First-principles data

| Compound | Symmetry | System | Method | Remark | net spin within the atom's Voronoi cell [electrons] |
|---|---|---|---|---|---|
| C | Fd-3m | Al on C's site next to interstitial C, charge 0, spin 1/2, about C1 symmetry, nucleus: C with 4 C at 1.33 to 1.48 Å, part of the defect, 1.33 Å from the atom with the most spin | r2SCAN on HSE06 geometries | - | 0.003 |
| hexagonal La2O3 | - | zirconium incorporated on the lanthanum sublattice, charge 0, spin 1/2, about Cs symmetry, nucleus: La with 7 O at 2.36 to 2.69 Å, 4.02 Å from the atom with the most spin, mean of 2 alike | PBEsol on HSE06 geometries | this charge is never the stable one | 0.008 |
| zinc-blende GaAs | - | defect pair of a gallium antisite on the arsenic site and an arsenic antisite on the gallium site, charge -1, spin 1/2, about C3v symmetry, nucleus: As with 4 Ga at 2.45 to 2.46 Å, 3.93 Å from the atom with the most spin, mean of 6 alike | r2SCAN on HSE06 geometries | this charge is never the stable one | 0.015 |
| diamond cubic Si | Fd-3m | Pt on Si's site next to interstitial Li, charge -1, spin 1, about Cs symmetry, nucleus: Pt with 4 Si at 2.32 to 2.35 Å and 1 Li at 2.45 Å, part of the defect and with the most spin | r2SCAN on HSE06 geometries | the ground state is unsure; sensitive to the k-mesh | 0.445 |
| zinc-blende GaP | - | antimony incorporated on the gallium sublattice, charge -1, spin 1/2, about C3v symmetry, nucleus: Ga with 4 P at 2.36 Å, 8.34 Å from the atom with the most spin, mean of 3 alike | r2SCAN on HSE06 geometries | - | 0.006 |
| monoclinic HfO2 | P21/c | F on O's site next to Sc on Hf's site, charge -1, spin 1/2, on the O site with 3 Hf at a mean 2.08 Å, about C1 symmetry, nucleus: Hf with 7 O at 2.04 to 2.26 Å, 5.67 Å from the atom with the most spin | DD-PBE0 on HSE06 geometries | - | 0.011 |
| zinc-blende InP | - | defect pair of a phosphorus-site vacancy and sulfur incorporated on the phosphorus sublattice, charge +1, spin 1/2, about C1 symmetry, nucleus: P with 4 In at 2.54 to 2.58 Å, 6.43 Å from the atom with the most spin | r2SCAN on HSE06 geometries | this charge is never the stable one | 0.056 |
| α-quartz SiO2 | P3221 | cadmium incorporated on the silicon sublattice, charge +1, spin 3/2, about C1 symmetry, nucleus: Si with 4 O at 1.59 to 1.66 Å, 3.78 Å from the atom with the most spin | PBEsol on HSE06 geometries | a lower, rearranged state exists | -0.007 |